Computed values

Crystal & Symmetry & Functional & Remark & Total magnetic moment per atom [μ_B/atom] & experiment \\
\hline
manganese aluminum zirconium oxide (MnAlZrO$_5$) & Cmc2$_1$ & HSE & - & 0.00 & - \\
Ca$_2$O$_6$ReTi & P$\bar{1}$ & r²SCAN & - & 0.00 & - \\
Te$_2$Se$_2$O$_3$ & C2 & r2SCAN+rVV10 & - & 0.00 & - \\
Zn & I4/mmm & r2SCAN+rVV10 & - & 0.00 & - \\
yttrium silicide (Y$_2$Si) & P$\bar{3}$1m & r²SCAN & the magnetic order is undecided & 0.10 & - \\
AgInS2 & R-3m & r2SCANh & - & 0.00 & - \\
Dy-Mo-Fe compound DyMo$_2$Fe$_{10}$ & Immm & r²SCAN & 4f moments left out & 1.78 & DyMo2Fe10 (ThMn12 type, I4/mmm): saturation moment per atom = 0.338 μB (4.2 K) \\
strontium yttrium cobalt oxide (Sr$_2$YCoO$_5$) & P4/mmm & r2SCAN+U & the magnetic order is undecided & 0.00 & - \\
cobalt rhodium silicide (Co$_3$RhSi$_2$) & Pmn2$_1$ & r²SCAN & - & 0.54 & - \\
IrSbTe$_4$ & P2$_1$/c & r2SCAN+rVV10 & - & 0.00 & - \\
sodium lithium gallium telluride (NaLi$_3$Ga$_4$Te$_8$) & P$\bar{4}$ & HSE & - & 0.00 & - \\
RbCuGe$_2$Te$_3$ & P6$_3$/m & r2SCAN+rVV10 & - & 0.00 & - \\
Y2C3Se & C2/m & r²SCAN & - & 0.00 & - \\
NaIn2Bi & I4/mmm & r2SCAN+rVV10 & - & 0.00 & - \\
thallium chromium telluride (TlCrTe$_2$) & P$\bar{3}$m1 & r²SCAN & the magnetic order is undecided & 0.76 & - \\
SrScF5 & P-1 & r²SCAN & - & 0.00 & - \\